Simulation summary

Compound & Symmetry & Functional & Result \\
\hline
C$_{17}$H$_{14}$N$_{2}$O$_{4}$ & P$\bar{1}$ & r2SCAN+rVV10 & nitrogen 2p occupation number per atom 2.8; occupied N 2p band centre relative to the VBM -5.30 eV \\
Al$_{5}$Ir$_{3}$La & Pnma & r2SCAN & lanthanum 5d occupation number per atom 2.2; occupied La 5d band center relative to the Fermi level -2.48 eV; lanthanum 4f occupation number per atom 0.2; occupied La 4f band center relative to the Fermi level -1.71 eV; iridium 5d occupation number per atom 8.2; occupied Ir 5d band center relative to the Fermi level -2.88 eV \\
B$_{2}$HfW & Amm2 & r2SCAN & hafnium 5d occupation number per atom 3.1; occupied Hf 5d band center relative to the Fermi level -3.57 eV; tungsten 5d occupation number per atom 4.9; occupied W 5d band center relative to the Fermi level -3.38 eV; boron 2p occupation number per atom 2.5; occupied B 2p band center relative to the Fermi level -4.95 eV \\
CrF$_{6}$O$_{2}$Sb & P$\bar{1}$ & r2SCAN+U+rVV10 & chromium 3d occupation number per atom 3.8; occupied Cr 3d band centre relative to the VBM -4.47 eV; antimony 5s occupation number per atom 0.6; occupied Sb 5s band centre relative to the VBM -8.87 eV; antimony 5p occupation number per atom 0.9; occupied Sb 5p band centre relative to the VBM -5.64 eV \\
La2Ni2Ge & Immm & r2SCAN & germanium 4s occupation number per atom 1.4; occupied Ge 4s band center relative to the Fermi level -8.77 eV; germanium 4p occupation number per atom 3.0; occupied Ge 4p band center relative to the Fermi level -2.63 eV \\
C15 Ir$_{2}$U & - & r2SCAN & uranium 6d occupation number per atom 2.8; occupied U 6d band center relative to the Fermi level -3.41 eV; uranium 5f occupation number per atom 2.9; occupied U 5f band center relative to the Fermi level -1.01 eV; iridium 5d occupation number per atom 7.8; occupied Ir 5d band center relative to the Fermi level -3.37 eV \\
CuNi$_{4}$Zn$_{7}$ & P$\bar{1}$ & r2SCAN & nickel 3d occupation number per atom 9.1; occupied Ni 3d band center relative to the Fermi level -1.60 eV; copper 3d occupation number per atom 9.8; occupied Cu 3d band center relative to the Fermi level -3.47 eV; zinc 3d occupation number per atom 10; occupied Zn 3d band center relative to the Fermi level -7.65 eV \\
C$_{16}$H$_{15}$NO$_{4}$S & P$\bar{1}$ & r2SCAN+rVV10 & nitrogen 2p occupation number per atom 3.7; occupied N 2p band centre relative to the VBM -6.04 eV; sulfur 3p occupation number per atom 2.8; occupied S 3p band centre relative to the VBM -5.02 eV \\